| Crystal | Symmetry | Functional | Crystallographic density D_x [g/cm^3] | Energy relative to competing phases [meV per atom] | E_coh per atom [eV/atom] |
|---|---|---|---|---|---|
| RbInO2 | #194 | r2SCAN+rVV10 | 6.30 | -73 | 4.09 |